First-principles data

Q: What does r2SCAN meta-GGA give for the complex formed by a Ca dopant on a La site and a F dopant on an O site (Ca_La–F_O) in rhombohedral perovskite LaAlO3?
A: The binding energy (positive if they attract) (Ca_La(-1) + F_O(+1) → Ca_La–F_O(0)) is 0.26 eV.